PBE predicts that MgCd5S3Se3 [Pm] has an electron band mass of 0.11 m0.

AM05 gives In2AlP2As [P3m1] an electron band mass of 0.06 m0.

mBJ predicts that NaOH (caustic soda) [R3m] has an electron band mass of 0.60 m0.

r²SCAN gives LuScSi2O7 [C2] (pressure: 8 GPa) (remark: doubtful) an electron band mass of 2.00 m0.

r²SCAN predicts that InGa2P3 [I-4m2] (-3.6% uniaxial strain along [100], other dimensions held) (remark: doubtful) has an electron band mass of 0.35 m0.

optB88-vdW predicts that scheelite-type NaO4I ((001) plane strained biaxially by -1.5%) has an electron band mass of 0.50 m0.

rev-vdW-DF2 gives a 2D sheet of MoTe2 (molybdenum(IV) telluride) (ε_biax = +1% in plane) an electron band mass of 0.53 m0.

PBEsol predicts that scandium indium aluminum nitride (Sc2InAl2N5) [Immm] has an electron band mass of 0.65 m0.

PBEsol predicts that sodium lithium sulfide (NaLiS2) [P63/mmc] (+0.8% strain applied along the [1-100] axis) has an electron band mass of 0.37 m0.

revPBE gives YFeO3 (YFO) [R3c] (remark: doubtful) an electron band mass of 9.33 m0.

PBEsol gives Mg2TiGeO6 [R3] (pressure: 20 GPa) an electron band mass of 1.60 m0.

r²SCAN predicts that magnesium zinc mercury telluride (MgZnHgTe3) [Imm2] has an electron band mass of 0.10 m0.

optB88-vdW predicts that zirconium titanium oxide (Zr3TiO8) [Amm2] (-1.5% axial strain along [100] at fixed cross-section) (remark: doubtful) has an electron band mass of 2.38 m0.

GLLB-SC predicts that WMoS2Se2 [P3m1] (-0.5% biaxial strain in the (0001) plane) has an electron band mass of 0.51 m0.

LDA predicts that GeSb2S2Te2 [R3m] has an electron band mass of 0.17 m0.

PBEsol+U predicts that HfZrO4 (hafnium zirconate) [P-4m2] has an electron band mass of 0.78 m0.